Calculated properties

Crystal	Space group	Functional	Remark	Mixing enthalpy with respect to Cm ScInAl2N4 and Cm ScInGa2N4 [meV per atom]
ordered Sc0.25In0.25Al0.25Ga0.25N	Cm, #8	optB88-vdW	doubtful: it includes the strain energy of another functional's geometry	1.308